{"formula": "TlSbO2", "sg": "C2/c", "xc": "DFT-HSE06", "calculated least direct gap [eV]": 2.91}
{"formula": "La5ThIn2", "sg": "I4/mmm", "xc": "isotropic Eliashberg theory in PBEsol", "superconducting temperature by isotropic Eliashberg theory [K]": 9.8}
{"formula": "NaB2PO6", "sg": "P43", "xc": "DFT-r2SCAN", "net magnetic moment [μB/atom]": 0.00}
{"formula": "MgTe2O5", "sg": "Pbcn", "xc": "DFT-r2SCAN", "formation energy [eV/atom]": -1.60}
{"formula": "anti-Ruddlesden–Popper Ba4As2O", "sg": "I4/mmm", "xc": "DFT-r2SCAN", "net magnetic moment [μB/atom]": 0.00}
{"formula": "ScAlO3", "sg": "R3c", "xc": "DFT-HSE06", "calculated band gap [eV]": 6.65}
{"formula": "CuAsP", "sg": "P2_1/c", "xc": "r²SCAN, of the electrons alone, at long wavelengths", "refractive index": 4.010, "birefringence": 0.221}
{"formula": "InTiTaO6", "sg": "P4_2", "xc": "DFT-r2SCAN", "remark": "without LO-TO splitting", "highest zone-center phonon frequency [cm-1]": 837}
{"formula": "rock-salt InN", "sg": "Fm-3m", "xc": "DFT-r2SCAN", "density [g/cm³]": 8.48, "energy above competing phases [meV/atom]": 169, "cohesive energy [eV/atom]": 3.52, "measured": "InN (P63mc): cohesive energy 3.86 eV per atom (heats of formation); InN (wurtzite, P63mc): density 6810 kg/m³ (300 K)"}
{"formula": "In2NbS2", "sg": "R3m", "case": "wavelength: 633, thickness: 10", "xc": "DFT-r2SCAN", "yellowness b*": 7, "chroma C*": 12, "share of sunlight that a flat surface absorbs [%]": 37, "transmittance of daylight through a film 10 nm thick [%]": 40, "width of the hyperbolic range of photon energy [eV]": 0.94, "contrast of the reflectance between polarisations at 633 nm [points]": 29}
{"formula": "Th2SbP", "sg": "R-3m", "xc": "DFT-r2SCAN", "formation energy [eV/atom]": -1.43}
{"formula": "LaRu2As2", "sg": "I4/mmm", "xc": "DFT-PBEsol", "resistivity at 300 K of a square wire 8 nm wide [μΩ cm]": 31.9}